{"compound": "reaction Ru(EtCp)(dmpd)* → Ru(cyclo[C(CHCH3)CHCHCHCH])(dmpd)* + H* on Ru(0001) precovered with 0.6 dmpd per nm²", "system": "1.59 nm² cell, dmpd: 2,4-dimethylpentadienyl", "method": "harmonic transition-state theory on r²SCAN+rVV10//rev-vdW-DF2", "remark": "the same calculation in rev-vdW-DF2 missed its lab check on clean surfaces' barriers; may be too fast, as any rise to the separated fragments isn't counted", "decadic logarithm of the forward rate coefficient in s⁻¹ at 200 °C": 10.5, "decadic logarithm of the forward rate coefficient in s⁻¹ at 300 °C": 10.9, "decadic logarithm of the forward rate coefficient in s⁻¹ at 400 °C": 11.2}